With r²SCAN, we obtain for ideal, defect-free fcc Cu (pulled normal to (117) at 0 K with the lateral lattice held and no shear, in its smallest cell, which allows no slip, tension positive) a normal traction at 18% strain of 21.9 GPa, a normal traction at 21% strain of 23.5 GPa, a normal traction at 24% strain of 24.5 GPa, a normal traction at 27% strain of 25.1 GPa, a normal traction at 30% strain of 25.3 GPa and a normal traction at 33% strain of 25.3 GPa.